Simulation summary

When hydrogen adatom on iodine-precovered rhodium (111) (4.0 × 10¹⁴ I atoms/cm²) (supercell area of 1.01 nm²) is calculated with optB88-vdW//rev-vdW-DF2 (remark: the same calculation in rev-vdW-DF2 missed its lab check on clean surfaces), the reaction energy of formation from gaseous H2 is -0.32 eV and the change in adsorbate binding energy from the clean surface (positive = weakened, negative = strengthened) is 0.14 eV.

We ran RPBE//rev-vdW-DF2 on the CHC(O)NC adsorbate on Ru(10-15) (remark: the same calculation in rev-vdW-DF2 missed its lab check) and found that its ΔEf [CH4(g)/NH3(g)/H2O(g)/H2(g) reference] is 5.66 eV.

We ran HSE06 (relaxed in HSE06) on nitrogen substituting for oxygen in amorphous InGaZnO4 generated with a cooling rate of 270 K/ps (O site, d(O–Ga) = 1.90, 2.04 Å and d(O–In) = 2.12, 2.30 Å in the defect-free cell, EF = E_CBM, chemical potentials from ½N2 and ½O2) (remark: a learned potential made the glass; not checked against measurements, and a related check on crystals missed; one site in one model) and found that its formation energy of the defect in the +1 charge state is 5.20 eV, its formation energy of the defect in the 0 charge state is 4.94 eV and its formation energy of the defect in the -1 charge state is 3.98 eV.

When the Ir adatom on I/Ir(111) at a precoverage of 2.9 I per nm² (supercell area of 1.03 nm²) is calculated with r2SCAN+rVV10//rev-vdW-DF2 (remark: the same calculation in rev-vdW-DF2 missed its lab check on clean surfaces), the formation energy against Ir(s) is 1.77 eV and the change in adsorbate binding energy from the clean surface (positive = weakened, negative = strengthened) is -0.16 eV.

We ran RPBE//rev-vdW-DF2 on Mo((CH3)3CN)Cl adsorbed on Mo(110) (remark: the same calculation in rev-vdW-DF2 missed its lab check) and found that its formation energy E_f with respect to solid molybdenum and gaseous CH4, NH3, HCl and H2 is 2.35 eV.